Computed values

With r2SCAN, we obtain for an amorphous Lu0.7Y0.3O1.5/GaN gate stack (remark: a learned potential made the glass) a gate insulator density ρ_ins of 8.020 g/cm³ and an optical permittivity of the dielectric of 3.738.
With r2SCAN, we obtain for amorphous Hf0.8P0.2O1.8N0.2 on monolayer MoS2 (remark: a learned potential made the glass; this method failed its lab check) a gate insulator density ρ_ins of 7.039 g/cm³ and an optical permittivity of the dielectric of 3.594.
Calculations on an amorphous Al0.6Ti0.4O1.7/InGaAs2 gate stack with r2SCAN (remark: a learned potential made the glass; this method failed its lab check) yield a gate insulator density ρ_ins of 3.096 g/cm³ and an optical permittivity of the dielectric of 3.406.
With r2SCAN, we obtain for an amorphous Hf2La2O7/4H-SiC gate stack (remark: a learned potential made the glass) a gate insulator density ρ_ins of 7.391 g/cm³ and an optical permittivity of the dielectric of 4.081.
Calculations on amorphous Ga2O3 on monolayer MoS2 with r2SCAN (remark: a learned potential made the glass; this method failed its lab check) yield a gate insulator density ρ_ins of 4.987 g/cm³ and an optical permittivity of the dielectric of 3.396.
Calculations on an amorphous Sc0.6Y0.4O1.5/monolayer MoS2 gate stack with r2SCAN (remark: a learned potential made the glass; this method failed its lab check) yield a gate insulator density ρ_ins of 4.289 g/cm³ and an optical permittivity of the dielectric of 4.027.
With r2SCAN, we obtain for an amorphous Zr0.7Si0.3O1.22N0.52/Ge gate stack (remark: a learned potential made the glass; this method failed its lab check) a gate insulator density ρ_ins of 4.496 g/cm³ and an optical permittivity of the dielectric of 4.506.
Calculations on an amorphous Be0.9Hf0.1O1.1/GaN gate stack with r2SCAN (remark: a learned potential made the glass) yield a gate insulator density ρ_ins of 3.712 g/cm³ and an optical permittivity of the dielectric of 2.912.
Calculations on an amorphous Si0.9Mg0.1O1.9/4H-SiC gate stack with r2SCAN (remark: a learned potential made the glass) yield a gate insulator density ρ_ins of 2.335 g/cm³ and an optical permittivity of the dielectric of 2.215.
Calculations on an amorphous Ho2O3/GaN gate stack with r2SCAN (remark: a learned potential made the glass) yield a gate insulator density ρ_ins of 8.359 g/cm³ and an optical permittivity of the dielectric of 3.783.
Calculations on an amorphous HoYO3/4H-SiC gate stack with r2SCAN (remark: a learned potential made the glass) yield a gate insulator density ρ_ins of 6.787 g/cm³ and an optical permittivity of the dielectric of 3.820.
With r2SCAN, we obtain for an amorphous Si0.8In0.2O1.9/GaN gate stack (remark: a learned potential made the glass) a gate insulator density ρ_ins of 2.867 g/cm³ and an optical permittivity of the dielectric of 2.352.
Calculations on amorphous Zr0.9Ti0.1O2 on Ge7Sn with r2SCAN (remark: a learned potential made the glass; this method failed its lab check) yield a gate insulator density ρ_ins of 5.157 g/cm³ and an optical permittivity of the dielectric of 4.598.
With r2SCAN, we obtain for amorphous GaNdO3 on Si (remark: a learned potential made the glass; this method failed its lab check) a gate insulator density ρ_ins of 6.000 g/cm³ and an optical permittivity of the dielectric of 3.758.
With r2SCAN, we obtain for amorphous Al2Hf2O7 on monolayer WS2 (remark: a learned potential made the glass; this method failed its lab check) a gate insulator density ρ_ins of 6.537 g/cm³ and an optical permittivity of the dielectric of 3.517.
With r2SCAN, we obtain for an amorphous B2O3/InGaAs2 gate stack (remark: a learned potential made the glass; this method failed its lab check) a gate insulator density ρ_ins of 1.553 g/cm³ and an optical permittivity of the dielectric of 1.930.
Calculations on an amorphous Ta2O5/monolayer WSe2 gate stack with r2SCAN (remark: a learned potential made the glass; this method failed its lab check) yield a gate insulator density ρ_ins of 6.855 g/cm³ and an optical permittivity of the dielectric of 3.909.
Calculations on an amorphous Lu2Si2O7/4H-SiC gate stack with r2SCAN (remark: a learned potential made the glass) yield a gate insulator density ρ_ins of 5.591 g/cm³ and an optical permittivity of the dielectric of 2.824.
With r2SCAN, we obtain for an amorphous LaTaO4/monolayer MoSe2 gate stack (remark: a learned potential made the glass; this method failed its lab check) a gate insulator density ρ_ins of 6.990 g/cm³ and an optical permittivity of the dielectric of 4.053.
With r2SCAN, we obtain for an amorphous Hf0.8Pr0.2O1.9/GaN gate stack (remark: a learned potential made the glass) a gate insulator density ρ_ins of 8.530 g/cm³ and an optical permittivity of the dielectric of 4.134.
Calculations on an amorphous Al0.6Ga0.4O1.5/monolayer MoS2 gate stack with r2SCAN (remark: a learned potential made the glass; this method failed its lab check) yield a gate insulator density ρ_ins of 3.702 g/cm³ and an optical permittivity of the dielectric of 2.876.
With r2SCAN, we obtain for an amorphous Y0.7P0.3O1.8/monolayer WSe2 gate stack (remark: a learned potential made the glass; this method failed its lab check) a gate insulator density ρ_ins of 4.245 g/cm³ and an optical permittivity of the dielectric of 3.169.
With r2SCAN, we obtain for an amorphous Si0.7Hf0.3O1.71N0.19/GaN gate stack (remark: a learned potential made the glass) a gate insulator density ρ_ins of 3.913 g/cm³ and an optical permittivity of the dielectric of 2.648.
With r2SCAN, we obtain for an amorphous Tb0.8Mg0.2O1.4/GaN gate stack (remark: a learned potential made the glass) a gate insulator density ρ_ins of 7.201 g/cm³ and an optical permittivity of the dielectric of 3.712.